Computed values

* wurtzite GaN [P63mc], Co on Ga's site, charge -1, spin 3/2, about C3v symmetry, nucleus: Ga with 4 N at 1.94 to 1.95 Å, 5.17 Å from the atom with the most spin: PBEsol on HSE06 geometries (remark: the isotropic part lacks core polarization) ⁶⁹Ga isotropic hyperfine coupling 1.90 MHz, ⁶⁹Ga anisotropic hyperfine parameter b (A∥ = a + 2b) 0.22 MHz